[GFN1-xTB (tight binding)] zinc-blende SiGe: computed maximum gap around the Fermi energy = 0.342 eV, computed energy separation between the highest filled and lowest empty states = 0.342 eV [measured: Si0.5Ge0.5 (alloy, amorphous): optical gap = 1.43 eV (film, hydrogenated a-Si,Ge:H, about 50 at.% Ge, magnetron sputtered, Tauc plot)]
[r2SCAN] Au3Sc(0001) surface (P63/mmc), d_slab = 4.8 Å (remark: doubtful): electronic density of states near the Fermi level (within about 0.2 eV) = 0.369 states/eV per atom
[PBE+D3(BJ)] BiSbS3 (C2/m), 2D slab, layer count 2: ionization potential = 5.76 eV
[PBE] KRb3NiHgO4 (Amm2): modulus of rigidity (Hill average) = 12.13 GPa, Hill-averaged Young's modulus = 31.20 GPa, highest Γ-point phonon frequency of the simulation cell = 807.3 cm-1, maximum local spin moment = 1.178 μ_B, E_mix (ref. KRb3Ni2O4 and KRb3Hg2O4, both Amm2) = -2.863 meV/atom